DFT results

| formula | symmetry | functional | result |
|---|---|---|---|
| cubic Bi<sub>4</sub>Au<sub>3</sub>O<sub>12</sub> | Im-3, cubic | r2SCAN | nearest-neighbour Au–O distance 2.00 Å; nearest-neighbour Bi–O distance 2.27 Å |
| triclinic TlAg<sub>2</sub>MnCl<sub>6</sub> | P1, triclinic | r²SCAN+U+rVV10 | nearest-neighbour Mn–Cl distance 2.51 Å; nearest-neighbour Ag–Cl distance 2.54 Å; nearest-neighbour Tl–Cl distance 3.03 Å |
| tetragonal La<sub>3</sub>Pd<sub>12</sub>Ga | P4/mmm, tetragonal | r2SCAN | nearest-neighbour Pd–Ga distance 2.70 Å; nearest-neighbour spacing d(Pd–Pd) 2.70 Å; nearest-neighbour La–Pd distance 2.96 Å |
| orthorhombic CrAu<sub>3</sub> | Pmmn, orthorhombic | r2SCAN | nearest-neighbour spacing d(Au–Au) 2.83 Å; nearest-neighbour Cr–Au distance 2.85 Å |
| cubic ScFeRh<sub>2</sub> | Fm-3m, cubic | r2SCAN | nearest-neighbour Fe–Rh distance 2.68 Å; nearest-neighbour Sc–Rh distance 2.68 Å |
| Ru2PrB2 | Fddd | r2SCAN | nearest-neighbour Ru–B distance 2.08 Å; nearest-neighbour Pr–B distance 2.93 Å |
| Sr2VO(AsO4)2 | Cc | r²SCAN+U | nearest-neighbour V–O distance 1.65 Å; nearest-neighbour As–O distance 1.66 Å; nearest-neighbour Sr–O distance 2.53 Å |
| LaPr2SmO4Se3 | Amm2 | r2SCAN | nearest-neighbour Sm–O distance 2.31 Å; nearest-neighbour La–O distance 2.32 Å; nearest-neighbour Pr–O distance 2.38 Å; nearest-neighbour spacing d(Se–Se) 2.48 Å |
| KPa(PO4)2 | P-3 | r2SCAN | nearest-neighbour P–O distance 1.48 Å; nearest-neighbour Pa–O distance 2.17 Å; nearest-neighbour K–O distance 3.11 Å |
| rhombohedral Zr<sub>3</sub>Pd<sub>2</sub>Al<sub>7</sub> | R-3m, rhombohedral | r2SCAN | nearest-neighbour Pd–Al distance 2.56 Å; nearest-neighbour spacing d(Al–Al) 2.60 Å; nearest-neighbour Zr–Pd distance 3.06 Å; nearest-neighbour Zr–Al distance 3.07 Å |
| tetragonal NbIr<sub>3</sub>In<sub>2</sub> | P4/mmm, tetragonal | r2SCAN | nearest-neighbour Nb–Ir distance 2.77 Å; nearest-neighbour Ir–In distance 2.79 Å |
| rhombohedral GaSnBr<sub>3</sub> | R3c, rhombohedral | r²SCAN+rVV10 | nearest-neighbour Sn–Br distance 2.78 Å; nearest-neighbour Ga–Br distance 3.00 Å |
| triclinic Cu<sub>2</sub>NiIrO<sub>6</sub> | P1, triclinic | r²SCAN+U | nearest-neighbour Cu–O distance 1.88 Å; nearest-neighbour Ir–O distance 1.91 Å; nearest-neighbour Ni–O distance 1.98 Å |
| tetragonal TiTa<sub>5</sub>Mo<sub>4</sub> | P4/mmm, tetragonal | r2SCAN | nearest-neighbour Ta–Mo distance 2.74 Å; nearest-neighbour Ti–Ta distance 2.87 Å |
| monoclinic Rb<sub>3</sub>Pa<sub>2</sub>NpTe<sub>6</sub> | C2/m, monoclinic | r²SCAN+rVV10 | nearest-neighbour Pa–Te distance 3.14 Å; nearest-neighbour Np–Te distance 3.17 Å; nearest-neighbour Rb–Te distance 3.59 Å |
| RuRh8 | I4/mmm | r2SCAN | nearest-neighbour spacing d(Rh–Rh) 2.64 Å; nearest-neighbour Ru–Rh distance 2.66 Å |
| Cr4AsP3 | Pmm2 | r2SCAN | nearest-neighbour Cr–P distance 2.40 Å; nearest-neighbour Cr–As distance 2.52 Å |
| tetragonal HfNb | P4/nmm, tetragonal | r2SCAN | nearest-neighbour spacing d(Nb–Nb) 2.79 Å; nearest-neighbour Hf–Nb distance 2.98 Å |
| Ag5CuBr12 | P-1 | r²SCAN+U+rVV10 | nearest-neighbour Cu–Br distance 2.42 Å; nearest-neighbour Ag–Br distance 2.58 Å |
| monoclinic Nd<sub>2</sub>CoPtO<sub>6</sub> | P2<sub>1</sub>/c, monoclinic | r²SCAN+U | nearest-neighbour Pt–O distance 2.02 Å; nearest-neighbour Co–O distance 2.04 Å; nearest-neighbour Nd–O distance 2.35 Å |
| triclinic C<sub>2</sub>H<sub>5</sub>KN<sub>3</sub>O<sub>3</sub>PS<sub>2</sub> | P-1, triclinic | r²SCAN+rVV10 | nearest-neighbour O–H distance 0.98 Å; nearest-neighbour N–H distance 1.03 Å; nearest-neighbour C–O distance 1.23 Å; nearest-neighbour P–N distance 1.70 Å; nearest-neighbour P–S distance 1.96 Å; nearest-neighbour K–O distance 2.67 Å |
| monoclinic VP<sub>2</sub>O<sub>7</sub> | C2/c, monoclinic | r²SCAN+U | nearest-neighbour P–O distance 1.48 Å; nearest-neighbour V–O distance 1.59 Å |
| Cs2Cu2CdBr6 | C2/m | r²SCAN+rVV10 | nearest-neighbour Cu–Br distance 2.35 Å; nearest-neighbour Cd–Br distance 2.75 Å; nearest-neighbour Cs–Br distance 3.69 Å |
| trigonal Rb<sub>3</sub>Cd<sub>2</sub>SnF<sub>9</sub> | P-3m1, trigonal | r2SCAN | nearest-neighbour Cd–F distance 2.21 Å; nearest-neighbour Sn–F distance 2.33 Å; nearest-neighbour Rb–F distance 3.13 Å |